amorphous InGaZnO4 of low density (5.24 g/cm³), O atom (bonded to 1 In, 2 Ga and 1 Zn; 3.29 Å from the defect) at interstitial H (charge +1; as a hydroxyl; nearest metals In at 2.6 Å, Zn at 2.6 Å, Ga at 2.7 Å, In at 2.8 Å and Zn at 2.8 Å) | r2SCAN (remark: such values missed their lab check; a learned potential made the glass) | ¹⁷O QCC (C_Q) 4.91 MHz | η (EFG) 0.23